Computed values

With MS-B86bl, we obtain for ZrTiSn (space group P-62m) a DOS within ~0.4 eV of EF of 0.741 states/eV per atom.
With optB88-vdW, we obtain for Ti on the Y site (next to 3 Ca, 12 Mg and 1 Y) in CaMg8Y3 (space group P3m1, trigonal) (1 in 9) (remark: doubtful: the run may have ended in a false, metastable or unconverged electronic or spin state) a DOS within ~0.4 eV of EF of 1.078 states/eV per atom, a total magnetization of the cell of 0.066 Bohr magnetons and a largest on-site spin moment of 0.211 Bohr magnetons.
Calculations on Al3Mg3RhSi2 (space group P31m, trigonal) with HSEsol yield a DOS within ~0.4 eV of EF of 0.292 states/eV per atom.
With DFT-PBEsol, we obtain for Sc6Si2SnZn6 (space group C2/m, monoclinic) a DOS within ~0.4 eV of EF of 0.676 states/eV per atom and a ΔH_mix relative to Sc2Zn2Sn (Cmmm) and Sc2Zn2Si (Cmmm) of 10.76 meV/atom.
With mBEEF, we obtain for Ga2IrV5 (space group I4/mmm, tetragonal) a DOS within ~0.4 eV of EF of 1.062 states/eV per atom.
With r2SCAN+SOC, we obtain for As substituting for Ge (5-fold site) in ZrNi2Ge3 (space group I4/mmm) (1 in 12) a DOS within ~0.4 eV of EF of 0.368 states/eV per atom.
Calculations on vanadium on the Nb site in Al4LaNb2 (space group I4/mmm, tetragonal) (1 in 8) with hybrid DFT (HSE06) yield a DOS within ~0.4 eV of EF of 0.559 states/eV per atom.
Calculations on Fe11Si5 (space group Pm-3m) with DFT-PBEsol yield a DOS within ~0.4 eV of EF of 0.772 states/eV per atom, a spin polarization ratio near the Fermi energy of 39.96 % and a largest on-site spin moment of 2.563 Bohr magnetons.
Calculations on a neutral Mn vacancy defect (next to 2 Ga, 5 Ge and 6 Mn) in GaGe3Mn4 (space group R3, rhombohedral) (32-atom cell) with DFT (LDA) yield a DOS within ~0.4 eV of EF of 0.718 states/eV per atom and a spin polarization ratio near the Fermi energy of -13.01 %.
Calculations on Zn on the Al site (site 1 of 3) in Al4Au3SnY2 (space group C222, orthorhombic) (1 in 12) with r2SCAN+SOC yield a DOS within ~0.4 eV of EF of 0.315 states/eV per atom.
With r2SCAN-L, we obtain for a neutral Al vacancy defect (7-fold site) in Al3Ca2Si4 (space group P2_1, monoclinic) (36-atom cell) a DOS within ~0.4 eV of EF of 0.331 states/eV per atom.
Calculations on neutral antisite Ga on the Ni sublattice in GaNiZr4 (space group I422, tetragonal) (24-atom cell) with DFT-PBEsol yield a DOS within ~0.4 eV of EF of 1.107 states/eV per atom.
With DFT-PBEsol, we obtain for As on the Ge site in Au3Cu2Ge (space group P4/mmm, tetragonal) (1 in 4) (remark: doubtful) a DOS within ~0.4 eV of EF of 0.339 states/eV per atom.
With DFT (r2SCAN), we obtain for KRb2SnPbCl8 (space group P-1) (remark: doubtful: the average over energy may be far from the value at the Fermi level itself, and can even change the other way) a DOS within ~0.4 eV of EF of 0.214 states/eV per atom.
Calculations on AlCuPt2 (space group P4/mmm, tetragonal) with SOGGA yield a DOS within ~0.4 eV of EF of 0.211 states/eV per atom.
With DFT-PBEsol, we obtain for Cu substituting for Ta (site 2 of 2) in TaIr (space group Pmma) (1 in 12) a DOS within ~0.4 eV of EF of 0.708 states/eV per atom.
With optPBE-vdW, we obtain for CN2NbTi2 (space group I4mm, tetragonal) a DOS within ~0.4 eV of EF of 0.360 states/eV per atom.
With BLYP, we obtain for CdCu2O3 (space group P2/m) a DOS within ~0.4 eV of EF of 0.352 states/eV per atom.
With HSE12s, we obtain for a neutral Pd vacancy defect in CoPd2Sc4Zn (space group R-3m, rhombohedral) (32-atom cell) a DOS within ~0.4 eV of EF of 0.466 states/eV per atom.
Calculations on Mg on the In site in Hf5In2Nb (space group C2/m, monoclinic) (1 in 8) with DFT (r2SCAN) yield a DOS within ~0.4 eV of EF of 0.825 states/eV per atom.
With DFT (r2SCAN), we obtain for Zr6PdBi2 (space group P31m) a DOS within ~0.4 eV of EF of 0.691 states/eV per atom.
Calculations on a neutral Mg vacancy defect (site 2 of 3) in Mg5N8Ta3 (space group R-3m, rhombohedral) (32-atom cell) with DFT-PBEsol yield a DOS within ~0.4 eV of EF of 0.012 states/eV per atom.
Calculations on B2 RuV (space group Pm-3m, cubic) with r2SCAN+rVV10 (remark: doubtful: a missing or small moment may come from starting with too little spin, or none) yield a DOS within ~0.4 eV of EF of 1.528 states/eV per atom.
With DFT-PBEsol, we obtain for Au2GaZr (space group Fm-3m, cubic) a DOS within ~0.4 eV of EF of 0.366 states/eV per atom.